Calculated properties

| Formula | Symmetry | System | Functional | Remark | Result | experimental value |
|---|---|---|---|---|---|---|
| Ba2SnTiO6 | P4mm | +4.5% shear strain between [001] and [100] | DFT-r2SCAN | - | electron effective mass 0.52 m_e | - |
| VHfSSe3 | P3m1 | spins alternating (10-10) planes | vdW-DF-cx | - | density of states within about 0.4 eV of the Fermi level 0.508 states/eV per atom; largest spin moment on one atom 0.999 μB | - |
| Cs2PtBr3F3 | Fmm2 | - | PBE0 | - | theoretical band gap 3.37 eV | - |
| A15 V3Sb | Pm-3n | - | DFT-PBE | - | density 7.601 g/cm³; mean distance to the nearest neighbour 2.539 Å; lattice constant a 4.932 Å; mean distance from the Sb site to its 12 nearest neighbours 2.757 Å | a = 4.941 Å (A15) |
| K₂OsI₅Br | #107 | - | RPBE | - | formation energy -0.81 eV/atom | - |
| orthorhombic PNbO$_4$ | Cmcm | - | r2SCAN+D3(BJ)-ATM | - | volume 10.9 Å³/atom | - |
| monoclinic RuNi$_3$Ge$_3$Si | Pm | ε$_{biax}$ = -1.2% in the (001) plane | DFT-PBE | - | density of states within about 0.2 eV of the Fermi level 0.276 states/eV per atom; energy relative to the unstrained cell 3.228 meV/atom; mean in-plane stress, positive in tension -3.111 GPa | - |
| HfZrPt6B | P4mm | - | DFT-PBE | - | theoretical band gap 0.00 eV | - |
| trigonal Mo$_3$WS$_5$Se$_3$ | P3m1 | ε$_{biax}$ = -0.8% in the (0001) plane | GFN1-xTB (tight binding) | doubtful: it relaxed to a cell whose proportions differ from the given one's by over 8% | energy relative to the unstrained cell 1.415 meV/atom; mean in-plane stress, positive in tension -1.549 GPa | - |
| hexagonal YPt$_4$B | P6/mmm | - | LAK | doubtful: it includes the strain energy of another functional's geometry | formation energy -0.80 eV/atom | - |
| tetragonal Hf$_3$ZrO$_8$ | P$\bar{4}$m2 | ε$_{biax}$ = -1.6% in the (100) plane | PET-MAD-S 1.6 (machine-learned potential) | - | energy relative to the unstrained cell 5.578 meV/atom; mean in-plane stress, positive in tension -5.272 GPa | - |
| tetragonal InAlP$_2$ | P$\bar{4}$m2 | -1% uniaxial strain parallel to [001] | GLLB-SC | - | hole mass (harmonic mean over directions) 0.303 m_e | - |
| HfTi2SiO8 | Pm | - | MACE-MPA-0 (machine-learned potential) | - | formation energy -3.14 eV/atom | - |
| ZrTiSi2 | Pmn21 | +2.4% biaxial strain in the (001) plane | PW91 | - | density of states within about 0.2 eV of the Fermi level 0.310 states/eV per atom | - |
| tetragonal CuSnO$_2$ | P4mm | -2% uniaxial strain parallel to [100] | LDA+SOC | - | density of states within about 0.2 eV of the Fermi level 0.428 states/eV per atom; mean Fermi velocity 3.391 10⁵ m/s | - |
| wurtzite aluminum phosphide | P6$_3$mc | - | PBE0 | - | theoretical smallest direct gap 3.971 eV | AlP (zincblende, F-43m): smallest direct gap 3.62 eV (298 K) |
| hexagonal HfMoN$_2$ | P$\bar{6}$m2 | +2% (0001) biaxial strain, out-of-plane dimension fixed | DFT-PBEsol | - | theoretical band gap 0.00 eV | - |
| tetragonal Lu$_5$Fe$_{15}$C$_4$ | P4/mmm | - | DFT-PBE | - | largest spin moment on one atom 2.370 μB | - |
| tetragonal GeSnO$_2$ | P4/nmm | 2 GPa | rev-vdW-DF2 | - | volume 15.3 Å³/atom | - |
| NaYF4 | R-3m | +1% uniaxial strain along [0001] | DFT-HSE06 | - | theoretical band gap 8.82 eV | - |
| rhombohedral GaB$_3$SbAs$_3$ | R3m | same cell size and shape as GaB$_3$SbP$_3$ | HSE03 | doubtful: the gap is so narrow that the bands may be crossed or inverted | theoretical smallest direct gap 0.218 eV | - |
| orthorhombic CoNiSn$_8$ | C222 | - | SevenNet-l3i5 (machine-learned potential) | - | volume 23.0 Å³/atom | - |
| monoclinic hafnium titanate | Pc | ε$_{biax}$ = -1% in the (010) plane | PET-OMat-S (machine-learned potential) | - | volume 10.9 Å³/atom | - |
| orthorhombic sodium manganese silicate | Pmn2$_1$ | - | DFT-r2SCAN | - | magnetic moment 0.62 μB/atom | - |